{"formula": "β-Si₃N₄(0001) with no adsorbed species", "case": "band of the N-C stretch of CH2 bonded to C and N (mixed with the C-C stretch of CH3 bonded to C; the 3rd highest in wavenumber of 4 such; 2 modes per cell) at the reacting site after the step Hf(NEtMe)4 → Hf(NEtMe)3* + NEtMe*, lateral cell size 1.5 nm²", "xc": "GGA-PBEsol", "remark": "not checked against measurements; the product may have lower forms", "IR intensity per cell from the dynamic dipole normal to the surface [km/mol]": 41}
{"formula": "gas-phase dissociative electron attachment e⁻ + Sc(vinyl)3 → Sc(vinyl)2⁻ (rearranged) + C2H3", "xc": "r2SCAN-D4//ωB97X-D3(BJ)", "remark": "not checked against measurements", "0 K thermochemical limit for the reaction [eV]": 2.95}
{"formula": "SiO₂(101) surface in the α-cristobalite phase with a silanol number of 4.9 OH/nm² (single silanols)", "case": "etch step (*O)3SiF + HCl(g) + NH3(g) → (*O)2SiClF + *OH + NH3(g) (HCl breaking the Si-O back bond, with NH3 as the proton's relay), periodic slab with a lateral area of 1.63 nm²", "xc": "HSE06-D3(BJ)//r2SCAN+rVV10 with a ωB97M-V cluster correction", "remark": "r2SCAN+rVV10 missed its lab check on barriers; a better way to the gas may need less; a higher saddle may lie on the way; a proton is already shared or passed in the adsorbed state; the saddle covers only a later part of the step", "overall Ea (max. rise from any state to a later one, incl. desorption) [eV]": 2.65}
{"formula": "NiCl₂* + H* -> NiCl* + HCl* on Al/Ni-terminated NiAl(110), H precoverage 12.8 per nm²", "case": "simulation cell of 0.94 nm² in the surface plane", "xc": "rev-vdW-DF2", "remark": "this method puts whole depositions too far uphill; the layer rearranges into a higher form than its reference, and a lower one may exist", "reaction energy at infinite separation of the adsorbed species [eV]": 0.75}
{"formula": "the reaction Ru(Me-amd)2(CO)2* → Ru(CH3NC(CH3)NCH2)(Me-amd)(CO)2* + H* on Ru(0001) precovered with 5.0 H per nm²", "case": "1.59 nm² cell, Me-amd: N,N'-dimethylacetamidinate", "xc": "harmonic transition-state theory on optB88-vdW//rev-vdW-DF2", "remark": "the same calculation in rev-vdW-DF2 missed its lab check on clean surfaces' barriers; the search may have missed a lower arrangement of the layer; may be too fast, as any rise to the separated fragments isn't counted", "log10 of the forward rate constant in s⁻¹ at 200 °C": 8.9, "log10 of the forward rate constant in s⁻¹ at 300 °C": 9.6, "log10 of the forward rate constant in s⁻¹ at 400 °C": 10.2}
{"formula": "ZnTe", "case": "Cu-on-Zn substitution, most stable geometry for each charge state", "xc": "r²SCAN", "remark": "not checked against measurements", "(0/-) level relative to the valence band maximum [eV]": 0.17, "dε(0/-1)/dP, referenced to the VBM [meV/GPa]": -8, "pressure coefficient of the (0/-1) transition level relative to the conduction band, as depth below the CBM [meV/GPa]": 109, "experimental value": "ZnTe (F-43m): defect level above the valence band = 148 meV (for Cu, acceptor)"}
{"formula": "amorphous In-Ga-Zn oxide (In:Ga:Zn = 5:1:6)", "case": "36 Zn atoms, defect-free, quenched sample 5", "xc": "r²SCAN", "remark": "not checked against measurements; a learned potential made the glass", "mean initial-state Zn 1s BE shift of the 3 atoms with 3 O nearest neighbors (vs. the overall Zn mean) [eV]": 0.57, "mean initial-state Zn 1s BE shift of the 22 atoms with 4 O nearest neighbors (vs. the overall Zn mean) [eV]": -0.01, "mean initial-state Zn 1s BE shift of the 11 atoms with 5 O nearest neighbors (vs. the overall Zn mean) [eV]": -0.13}
{"formula": "dissociative electron attachment to gas-phase TaF₄(OH) yielding F⁻ and TaF₃(OH)", "xc": "CCSD(T)//ωB97X-D3(BJ)", "remark": "not checked against measurements", "0 K thermochemical limit for the reaction [eV]": 2.70}
{"formula": "otherwise clean Si(001)-2×1, with its top three layers of Ge", "case": "reaction Cl* + H* → HCl(g) (recombinative desorption) at the two atoms of one dimer (Ge-Cl and Ge-H), 2.36 nm² cell", "xc": "transition-state theory on HSE06-D3(BJ)//r2SCAN+rVV10", "remark": "r2SCAN+rVV10 missed its lab check on barriers; the products lie above the transition state", "log10[k(400 °C)/s⁻¹]": 1.1, "log10[k(600 °C)/s⁻¹]": 3.9, "log10[k(800 °C)/s⁻¹]": 5.7, "log10[k(1000 °C)/s⁻¹]": 6.9}
{"formula": "ZrO₂(-111) (monoclinic, hydroxylated, bridging OH at 4.5 nm⁻²)", "case": "surface Zr atom (bonded to 6 O, and to O of the adsorbate; 1.3 Å below the adsorbate-free surface's top heavy atom) beside reacted dicobalt hexacarbonyl tert-butylacetylene (rearranged), surface coverage 0.75 nm⁻²", "xc": "HSE06 ΔSCF on r2SCAN+rVV10 geometries", "remark": "its lab check passed, but had no case like this; its calibration, in a metal, may not carry over; other products may be lower; less sure for a transition metal in a compound", "Zr 3d5/2 binding energy (referenced to the vacuum level of the adsorbate-free surface, calibrated to one measured line) [eV]": 186.23}
{"formula": "SiH3SiH2SiH2 adsorbed on Co/Si-terminated CoSi(100) precovered with 3.4 CO per nm²", "case": "1.17 nm² cell", "xc": "optB88-vdW//rev-vdW-DF2", "remark": "the same calculation in rev-vdW-DF2 missed its lab check on clean surfaces; an adsorbate has partly split; an adsorbed state may be short-lived", "coverage-induced change in adsorption energy from the clean surface (positive if weaker) [eV]": 0.53}
{"formula": "InP", "sg": "F-43m", "case": "ordered alloy with C on 1 of 8 In sites, neutral In7CP8 cell of symmetry R3m, in tension along [111], other stresses relaxed", "xc": "r²SCAN", "remark": "the cell distorts with no load, and only one orientation of that was followed", "transverse strain ε⊥ orthogonal to [1-10] and the load under an applied tensile strain of 15% [%]": -2.0, "transverse strain ε⊥ orthogonal to [1-10] and the load under an applied tensile strain of 16.7% [%]": -1.9, "transverse strain ε⊥ orthogonal to [1-10] and the load under an applied tensile strain of 17.5% [%]": -1.8, "transverse strain ε⊥ orthogonal to [1-10] and the load under an applied tensile strain of 18.1% [%]": -1.8}
{"formula": "N at the Si site with added H near the SiO₂/Si(001) interface, interface structure 2", "case": "0.8 Å into the a-SiO₂ from interface 1", "xc": "r²SCAN", "remark": "one site in one model; includes a wider rearrangement of the stack; its depth differs with its charge; not checked against measurements", "energy gain on capture of a free H atom (positive if bound) without change of the charge state 0 [eV]": 4.86, "dissociation energy to release a free H atom with the Fermi level at the CBM of Si (positive if bound) [eV]": 4.04}
{"formula": "reaction of HCl with Al(OH)F(H₂O)–NHAl(OH)₂(H₂O) (model compound for AlN) that cleaves the Al–N linkage in aqueous solution", "case": "explicit solvation by 3 extra waters, 1 molar etchant in preassociated form, bond from metal to entering group formed first", "xc": "ωB97M-V/SMD//B3LYP-D4", "remark": "this method missed its lab check; includes the metal's uptake of water; the metal may hold too few waters; forms with a further bridge, which can be much lower, were left out", "ΔEel(separated reactants → reactant complex) [kJ mol⁻¹]": -136.7, "electronic energy ΔE of the first TS (formation of the aluminum-chlorine bond) with the isolated reactants as zero [kJ mol⁻¹]": -88.5, "reaction intermediate electronic energy (bond not yet cleaved, incoming non-water group coordinated to the metal, zero at infinitely separated reactants) [kJ mol⁻¹]": -113.1, "relative electronic energy of transition state 2 (Al-N scission and H transfer, separated reactants as zero) [kJ mol⁻¹]": -41.0, "electronic energy of the post-reaction complex with respect to the separated reactants [kJ mol⁻¹]": -155.5}
{"formula": "parallel-stacked bilayer GaS in the AbbA BccB configuration", "case": "biaxially strained by -4%, stacking written from the bottom layer up, anion sites capitalized", "xc": "HSE06 on r2SCAN+rVV10 geometries", "remark": "not checked against measurements", "theoretical energy gap [eV]": 3.16}
{"formula": "initially clean Mo(110) with 1.2 N atoms added per nm²", "case": "recoil ejection of Mo from the surface, Mo kicked along the outward surface normal with 9.643 eV, bonded by 10 Mo-Mo and 1 Mo-N bonds, 1.10 Å beneath the topmost atom, 0.84 nm² supercell, T = 0 K, single trajectory", "xc": "r2SCAN molecular dynamics", "rise in potential energy 13.41 fs into the simulation [eV]": 0.94, "rise in potential energy 24.42 fs into the simulation [eV]": 1.83, "rise in potential energy 38.48 fs into the simulation [eV]": 2.83, "rise in potential energy 51.09 fs into the simulation [eV]": 3.70, "rise in potential energy 67.62 fs into the simulation [eV]": 4.85, "rise in potential energy 87.27 fs into the simulation [eV]": 6.01}
{"formula": "GeH₄ on clean monoclinic HfO₂(001)", "case": "coverage 0.95 per nm², reacted: split into GeH3 (on O) and H (on Hf), 1 Ge-H bond opened", "xc": "ωB97M-V//r2SCAN+rVV10", "remark": "not checked against measurements; the surface is metastable, as it has a lower form; other products may be lower", "reactive adsorption energy relative to the gas-phase molecule (negative = exothermic) [eV]": -1.10}
{"formula": "Mg_Ru in a-Ru₇₂B₂₈", "case": "average over sites", "xc": "PBEsol on r2SCAN geometries", "remark": "not checked against measurements; a learned potential made the glass", "E_sub with μ_Mg and μ_Ru set to the bulk elements [eV]": 0.06}
{"formula": "4H-SiC (P63mc) with V on 2.78% of the Si sites (1.3×10²¹ cm⁻³)", "case": "periodic array of neutral dopants, site beside 4 C (quasi-cubic), at the undoped r2SCAN lattice, site symmetry m, no spin-orbit coupling", "xc": "HSE06 on r2SCAN geometries", "remark": "not checked against measurements; another form is close in energy, and other methods may prefer it", "band center of the majority-spin V d impurity band in the conduction band relative to E_VBM [eV]": 3.71, "Ed,min − EV for the majority-spin V d level in the conduction band [eV]": 3.38, "E_top(majority-spin V d, CB) − E_VBM [eV]": 4.23, "filling of the majority-spin V d level in the conduction band [%]": 0.0, "V weight of the majority-spin V d level in the conduction band [%]": 45}
{"formula": "the reaction MoCl5* + SiH3* → MoCl4* + SiH3Cl* on Si-terminated Mo5Si3(110)", "xc": "harmonic transition-state theory on optB88-vdW//rev-vdW-DF2", "remark": "the same calculation in rev-vdW-DF2 missed its lab check on barriers; a bond is so stretched that an adsorbate may be little more than its pieces; a much lower path may exist; only an estimate, as no saddle converged; further bonds break past the saddle", "log10 of the site-normalized backward rate constant in s⁻¹ at unit coverages, 300 °C": -9.9}
{"formula": "(2×1) Ge(100) with one hydrogen atom chemisorbed on each atom of the surface dimers", "case": "etch step (*Ge)2(*GeH)Ge(OCH3) + HCl(g) → (*Ge)2GeCl(OCH3) + *GeH2 (HCl breaking the Ge-Ge dimer bond), periodic slab with a lateral area of 1.28 nm²", "xc": "HSE06-D3(BJ)//r2SCAN+rVV10", "remark": "not checked against measurements; a proton is already shared or passed in the adsorbed state", "E_ads = E(surface + reactant) − E(surface) − E(reactant) [eV]": -0.52}
{"formula": "beta-Ga2O3", "sg": "C2/m", "case": "Ca on Ga's site next to a vacancy of O, on the Ga site with 6 O neighbours at a mean 2.00 Å and the O site with 3 Ga neighbours at a mean 1.87 Å, net spin 1 μB at charge 0 and 0 μB at charge -1, in a metastable form at charge 0", "xc": "DD-r2SCAN", "remark": "one charge is never the lowest (negative U); the host also self-traps holes; such barriers missed their lab check, and real ones can be far lower", "hole capture barrier Eb (classical, CCD, initial charge state q = -1) [eV]": 0.69, "Marcus-theory energy barrier to hole capture, initial charge -1 [eV]": 0.38}
{"formula": "(2×1) dimer reconstruction of silicon (100) bearing one chemisorbed hydrogen atom on each dimer atom", "case": "reaction Si-H* + Si(OEt)4 → Si-OEt* + SiH(OEt)3 (ligand's swap with surface hydrogen), periodic cell with a 1.18 nm² cross section", "xc": "rev-vdW-DF2//r2SCAN+rVV10", "remark": "not checked against measurements; a lower path may exist", "E(TS) − E(adsorbed reactants) [eV]": 1.28, "saddle-point energy relative to the reactant asymptote [eV]": 0.68, "reverse activation energy relative to the adsorbed products [eV]": 0.84, "overall Ea (max. rise from any state to a later state, incl. desorption) [eV]": 1.28}
{"formula": "Ga-Zn-O in the amorphous phase (Ga:Zn at. ratio 1:5)", "case": "Ga atom (neighbours O at 1.84, 1.94, 1.95, 1.99 and 2.11 Å; nearest metal Zn at 2.90 Å), melt-quench model no. 3, without defects", "xc": "HSE06 ΔSCF on r2SCAN geometries", "remark": "not checked against measurements; a learned potential made the glass", "Ga 2p core-level shift (CLS) from the mean Ga binding energy in the pristine film [eV]": 0.11}